thermal ALD of TiSi2 on Si-terminated C54-TiSi2(111) from TiI4, then SiH2Cl2, doses: 10 Pa for 2 s then 100 Pa for 10 s, with 5 s purges; a mean-field microkinetic model on optB88-vdW//rev-vdW-DF2 (worse than guessing on published processes) (remark: this model missed its lab check; some by-products' volatility is assumed; saturation is unsure, as dense layers rebuild the surface); lowest temperature of the ALD window (scanned from 50 to 400 °C) 325 °C; highest temperature of the ALD window (scanned from 50 to 400 °C) 375 °C
amorphous In-Ga-Zn oxide (In:Ga:Zn = 1:3:6), Zn atom (bonded to 5 O; 3.75 Å from the defect) at an O vacancy holding two H (charge +2; as one H on metal and a hydroxyl; the missing O was bonded to 1 Ga and 3 Zn; nearest metals Ga at 1.7 Å, Zn at 2.0 Å, Zn at 2.1 Å, Zn at 2.4 Å and Ga at 3.3 Å); HSE06 on r2SCAN geometries (remark: such values missed their lab check; a learned potential made the glass; includes a lasting rearrangement of the glass); quadrupole coupling C_Q of ⁶⁷Zn 23.8 MHz
one Ta atom filling a single Nb vacancy 3.3 Å beneath the Si-terminated (10-12) facet of NbSi2; rev-vdW-DF2; height of Ta above the clean surface's top atoms -3.28 Å; displacement of Ta from the lattice site 0.00 Å; distance from Ta to the nearest Si 2.61 Å; Bader charge of Ta 0.82 e; largest displacement of a host atom 0.02 Å
amorphous Ga2O3, O atom (bonded to 3 Ga; 3.67 Å from the defect) at an O vacancy holding one H (charge +1; as H on metal; the missing O was bonded to 3 Ga; nearest metals Ga at 1.9 Å, Ga at 2.2 Å, Ga at 2.3 Å, Ga at 3.3 Å and Ga at 3.7 Å); r2SCAN meta-GGA (remark: not checked against measurements; a learned potential made the glass; without the cell's charged background, about 0.2 eV higher per unit of positive charge; with the core hole its sign may differ); initial-state O 1s binding-energy shift (relative to its element's mean in the defect-free film) 0.36 eV; initial-state O 1s binding-energy shift (relative to the same atom without the defect) -0.24 eV
bare a-InGaZnO4, reaction H2 → H* + H* (dissociative adsorption), 1.16 nm² surface cell; r2SCAN+rVV10 (remark: one patch of a glass that a learned potential made; charges from the smooth valence density); total Bader charge of the atoms that came from the gas (at the transition state) 0.03 e
zirconium atom replacing tungsten next to a missing sulfur atom in a free-standing 2H-WS2 monolayer; HSE06 hybrid DFT (remark: not checked against measurements); formation energy when neutral (from hcp Zr, bcc W and α-S) 2.40 eV
amorphous SiO2 with 4.1 OH per nm², bis(ethylcyclopentadienyl)ruthenium adsorbed on a full inhibitor layer of bis(dimethylamino)dimethylsilane (bound by SiMe2(NMe2)2 + H* → SiC4H12N* + C2H7N; 2.1 per nm²), 1.45 nm² cell, gas at 10 Pa; transition-state theory on optB88-vdW//r2SCAN+rVV10 (remark: not checked against measurements; one patch of a glass that a learned potential made; the slab has a lower form; with estimated vibrations); log10 of the equilibrium fractional coverage by the intact molecule, ignoring reactions (250 °C) -4.6
alpha-GaN, Fe in an interstitial position (Fe(i)); r2SCAN with HSE06 band edges (remark: a lower state may be missing); highest stable charge 3 e; lowest stable charge 0.00 e
Zn at the [1-210](10-12) STGB in hcp Ru (tilt axis [1-210], boundary plane (10-12)), 0.69 nm² per solute atom; r2SCAN meta-GGA (remark: not checked against measurements); free-surface segregation energy from a substitutional site in bulk Ru (negative if bound) (solute at its most stable site on either fracture surface) -1.72 eV
gaseous CoCp(N2)⁻, doublet, anion of: (cyclopentadienyl)(dinitrogen)cobalt; ωB97X-D3(BJ); shortest Co-C distance (center to ligand) 2.181 Å; longest Co-C distance (center to ligand) 2.420 Å; Co-N distance (center to ligand) 1.744 Å; Cp-Co-N angle 159 degrees
cleavage of the TaCl–H bond in gas-phase TaHCl; CCSD(T)//ωB97X-D3(BJ) (remark: not checked against measurements; includes a large, rough spin-orbit shift; a ground state's spin is unsure); bond dissociation energy at 0 K 2.79 eV
gaseous Mn(OAc), name: (acetato)manganese; CCSD(T)//ωB97X-D3(BJ) (remark: not checked against measurements); vertical ionization energy 7.34 eV; adiabatic ionization energy 7.06 eV; vertical electron affinity 0.75 eV; adiabatic electron affinity 0.78 eV; anion vertical detachment energy 1.24 eV
amorphous gallium zinc oxide with an atomic Ga:Zn ratio of 1:2, Zn atom (bonded to 4 O; 3.54 Å from the defect) at interstitial H (charge -1; as H on metal; nearest metals Ga at 1.5 Å, Zn at 2.2 Å, Zn at 2.3 Å, Zn at 2.9 Å and Zn at 3.4 Å); HSE06 on r2SCAN geometries (remark: such values missed their lab check; a learned potential made the glass; usually not the lowest form at this charge); quadrupole coupling C_Q of ⁶⁷Zn 22.5 MHz
monoclinic HfO2, Mo dopant on a Hf site (MoHf), charge +1, spin 1/2, about C1 symmetry, nucleus: Mo with 7 O at 1.89 to 2.26 Å, part of the defect and with the most spin; PBEsol on HSE06 geometries (remark: not checked against measurements); quadrupole coupling eQVzz/h of ⁹⁵Mo 9.67 MHz
MgO (Fm-3m), Fe on Mg's site, in its lowest form at each charge; HSE06 hybrid DFT (remark: the supercell may bias an open shell's anisotropy; not checked against measurements); slope of the formation energy with tensile biaxial strain in the (001) plane (charge +1, Fermi level at the valence band top) -7 meV/%; slope of the formation energy with tensile strain under uniaxial stress along [110] (charge +1, Fermi level at the valence band top) -3 meV/%
Cu (Fm-3m), Mg-H pair (Mg on Cu's site and interstitial H), 108-site supercell, 2.02 Å apart, sharing 4 host neighbours, H beside 5 Cu; r2SCAN meta-GGA (remark: not checked against measurements); binding energy (positive if they attract) 0.001 eV